Simulation summary

Crystal	Space group	Theory	Bulk modulus B0 [GPa]
Co₂In₂Ge	P-3m1	SevenNet-0 (machine-learned potential)	113
Ga₃B₂As₄Sb	R3m	PBEsol	83
AgRhSe₂	R-3m	PBEsol	88
Na₃H₂F	Immm	PBEsol	30
AuAg	P-6m2	PET-OMAD-S (machine-learned potential)	140
HfZr3Pd2	P4mm	PET-OMAD-S (machine-learned potential)	124
MgZr₂Cu	P4mm	PBEsol	77
Ta2V2WFe	P4mm	PET-OMat-S (machine-learned potential)	206
Au₂SbSn	Pm	MACE-MPA-0 (machine-learned potential)	67
PbAgBi	P63mc	HSE06	46
Ti3Fe2Ga	P4/mmm	PBEsol	171
hydrophilite (calcium chloride)	-	PET-OMAD-S (machine-learned potential)	30